DFT results

r²SCAN predicts that an O atom (bonded to 1 In, 2 Ga and 1 Zn; 2.89 Å from the defect) at an O vacancy (charge 0; the missing O was bonded to 2 In, 1 Ga and 1 Zn; nearest metals In at 1.8 Å, Zn at 1.9 Å, Ga at 2.2 Å, In at 2.7 Å and Zn at 3.2 Å) in non-crystalline InGaZnO₄ (remark: such values missed their lab check; a learned potential made the glass) has a ¹⁷O NMR quadrupolar coupling parameter C_Q of -2.77 MHz and an asymmetry parameter η of the electric field gradient tensor of 0.85.